Simulation summary

[r2SCAN] Sr2SiS8O28 (P21/c): electron DOS effective mass = 0.76 m_0, CB effective density of states at 300 K = 1.7e+19 cm⁻³, gap to the next-higher conduction band = 0.35 eV, hole mass = 13 m_0, hole density-of-states effective mass = 13 m_0, effective density of states in the valence band at 300 K = 1.2e+21 cm⁻³
[r2SCAN] PtTa2 (Fmmm): ε2^inter(0.5 eV) = 38, ε2^inter(0.75 eV) = 30, ε2^inter(1 eV) = 27, ε2^inter(1.25 eV) = 31, ε2^inter(1.5 eV) = 23, ε2^inter(2 eV) = 27